Computed values

When Au (fcc) sigma-9 (221)[1$\bar{1}$0] symmetric tilt boundary containing Pb (solute swapped for an Au atom 1.8 Å from the plane of the boundary, one per 0.77 nm² of boundary area) is calculated with r2SCAN meta-GGA (remark: this method missed its lab check), the segregation energy from substitutional solution in bulk gold (negative when the solute is bound) is -0.34 eV.